DFT results

crystal & symmetry & functional & remark & vL (polycrystal) [km s⁻¹] & isotropic aggregate VS [km s⁻¹] & elastic Debye temperature θD [K] \\
\hline
Mg4AsPN6 & #8 & r²SCAN & - & 8.712 & 4.901 & 722.4 \\
Y10PN & #10 & GGA-PBEsol & - & 4.197 & 2.330 & 255.5 \\
TaTiWMo & #216 & PET-OMat-S (machine-learned potential) & - & 4.309 & 1.531 & 203.6 \\
Pd5PtCu2 & #139 & GGA-PBEsol & - & 4.820 & 2.311 & 321.9 \\
AlGa3P2Sb2 & #6 & PET-MAD-S 1.6 (machine-learned potential) & - & 4.973 & 2.899 & 330.3 \\
MnCo7 & #225 & SevenNet-l3i5 (machine-learned potential) & - & 5.391 & 3.088 & 468.2 \\
InGaTeS5 & #1 & GGA-PBEsol & doubtful: it relaxed to a cell whose proportions differ from the given one's by over 8% & 2.713 & 1.565 & 174.2 \\
HfTi2N2 & #71 & GGA-PBEsol & - & 6.963 & 4.131 & 593.6 \\
Be2Zn3CdSeS3Te2 & #1 & HSE & - & 4.682 & 2.568 & 304.6 \\
LaYO4 & #1 & GGA-PBEsol & - & 5.549 & 2.991 & 413.9 \\
Mg6SnPbNF & #216 & SevenNet-0 (machine-learned potential) & - & 4.364 & 2.194 & 279.4 \\
ordered WSi0.25Ge1.75 & #44 & GGA-PBEsol & - & 5.780 & 3.571 & 478.5 \\